Formula & Case & Method & Remark & net Ir gain per ALD cycle at a substrate temperature of 400 °C [atoms/nm²] \\
\hline
Ir(C2H4)2Cp/O$_3$/H$_2$ thermal ALD process for Ir on Ir(211) & doses: 10 Pa for 2 s then 100 Pa for 10 s then 100 Pa for 10 s, with 5 s purges & a mean-field microkinetic model on rev-vdW-DF2 (worse than guessing on published processes) & this model missed its lab check; every site acts as a step edge in the model; the precursor already loosens a ligand as it lands; the model has no sink for the precursor's carbon, so any that stays limits growth; etching; that may be false, as this functional puts deposition too far uphill; the outcome rests on a by-product's vapour pressure, which is very unsure; etching may be this functional's error & -4.7 \\